Calculated properties

Calculations on a two-dimensional structure of GeSb2Se2Te2 with PBEsol (remark: doubtful) yield an electron affinity (EA) of 5.02 eV.
With PET-OMat-S (machine-learned potential), we obtain for PtRu7 in P4/mmm, #123 a softest optical mode frequency at q = 0 (negative if unstable) of -206.4 cm-1.
With MACE-MPA-0 (machine-learned potential), we obtain for layered perovskite MoSr2O4 a V/N of 14.8 A^3/atom.
With r2SCAN, we obtain for Pb3STe2 in I4/mmm, #139 (+1.6% biaxial strain in the (001) plane) a unit-cell parameter a of 4.586 Å, a c lattice constant of 18.97 Å, a D_calc of 7.565 g/cm^3, a mean nearest-neighbour (NN) spacing of 3.072 Å, a smallest first-neighbour distance of sulfur of 2.948 Å and a d_max from S to its first coordination shell of 3.243 Å.
Calculations on MgZnSSe in P3m1 (-1.5% biaxial strain in the (0001) plane) with TASK yield an electron band mass of 0.26 m0.
With PBE+D3(BJ), we obtain for 1T-SnS2 a unit-cell parameter a of 3.664 Å, a c lattice constant of 5.788 Å, a D_calc of 4.512 g/cm^3, a mean nearest-neighbour (NN) spacing of 2.580 Å, a smallest first-neighbour distance of sulfur of 2.580 Å and a d_max from S to its first coordination shell of 2.580 Å. In experiments on it, a = 3.639, c = 5.884 Å (CdI2 type) and the density is 4.5 g/cm³ (288 to 298 K).
Calculations on TaMoW2S8 in P-6m2, #187 with LDA (remark: doubtful) yield a DOS near E_F (about ±0.4 eV) of 0.174 states/eV per atom.
Calculations on PdCuNa4F8 in P-1, #2 (+1.6% biaxial strain in the (100) plane, other dimensions held) with PBEsol yield a magnetization M of 0.07 μB/atom.
Calculations on HgMgSeTe in P3m1, #156 with PBEsol yield a D_calc of 5.801 g/cm^3, a mean nearest-neighbour (NN) spacing of 2.650 Å, a unit-cell parameter a of 4.446 Å, a c lattice constant of 7.214 Å and a mean Mg-site bond distance (CN = 4) of 2.708 Å.
With PET-MAD-S 1.6 (machine-learned potential), we obtain for SrBaF2Cl2 in Imma, #74 (-0.75% uniaxial strain along [001]) a V/N of 21.7 A^3/atom.
With PBE, we obtain for AlGaPSb in Pmm2, #25 a bulk modulus B_0 of 59 GPa.
With optB88-vdW, we obtain for ordered Ga0.5In1.5O3 in Pm, #6 (+3% uniaxial strain along [100]) an electron band mass of 0.15 m0.